Simulation summary

The etch step (*O)3SiF + Cl2(g) → (*O)2SiClF + *OCl (Cl2 breaking the Si-O back bond) on hydroxylated (101) face of α-cristobalite (SiO2) bearing 4.9 Q³ silanols per nm² (1.63 nm² cell) was studied in r²SCAN+rVV10, where its ZPE(TS) − ZPE(adsorbed reactant) equals -0.05 eV, its zero-point energy correction to the TS energy with respect to the isolated reactants equals -0.03 eV, its ZPE(adsorbed reactant state) − ZPE(separated reactants) equals 0.02 eV and its zero-point vibrational energy (ZPVE) contribution to the reaction energy from isolated reactants to product equals 0.02 eV.